Simulation summary

Within DFT (r2SCAN), the (010) surface of Y6GeTe3Se2 in C2/m (6.2 Å film) is found to have a specific surface energy of 0.82 J/m^2. Hf₂ZrTaFe₈ in #156 was studied in hybrid DFT (HSE06), where its ΔH_f equals -0.12 eV per atom. A 2D sheet of HfSnPtSe₆ was studied in hybrid DFT (HSE06), where its IP equals 6.27 eV. Sc₂Mn₂CoAl in #12 was studied in DFT-PBEsol, where its ρ equals 5.575 g cm⁻³, its average nearest-neighbor distance equals 2.538 Å, its a equals 8.797 Å, its lattice parameter b equals 4.694 Å, its cell length c equals 4.996 Å and its conventional unit cell angle β equals 124.4 °.